DFT results

With GGA-PBEsol, we obtain for a Cu adatom on W(211) (remark: the same calculation in r2SCAN+rVV10 missed its lab check on barriers) a hopping diffusion barrier in the easiest direction of 0.361 eV and a hopping diffusion barrier in the second easiest direction of 0.956 eV.
With RPBE, we obtain for an isolated Cu adatom on Cu(100) biaxially stretched by 1.5% (remark: not checked against measurements) a hopping diffusion barrier in the easiest direction of 0.542 eV and a barrier for exchange with a surface atom of 0.639 eV.
With r²SCAN+rVV10, we obtain for a single Cu adatom on Mo(110) with Ge in a quarter of its top layer (remark: not checked against measurements; the added element's arrangement is assumed) a hopping diffusion barrier in the easiest direction of 0.456 eV and a barrier for exchange with a surface atom of 0.721 eV.
Calculations on a single tungsten adatom on Ru(0001) whose surface layer is a quarter Sn with r²SCAN+rVV10 (remark: not checked against measurements; the slab's magnetism may be an artefact; the added element's arrangement is assumed) yield a hopping diffusion barrier in the easiest direction of 1.970 eV and a barrier for exchange with a surface atom of 1.985 eV.